First-principles data

- TaMoRh8 (Cmmm): RPA@r2SCAN ΔE_mix vs. I4/mmm MoRh4 and I4/mmm TaRh4 -15.33 meV per atom